| compound | symmetry | theory | density of states N(E) averaged over approximately E$_{F}$ ± 0.2 eV [states/eV per atom] | ⟨v$_{F}$⟩ [10⁵ m/s] |
|---|---|---|---|---|
| CdN$_{2}$ | P6/mmm | DFT-r2SCAN | 0.259 | 3.681 |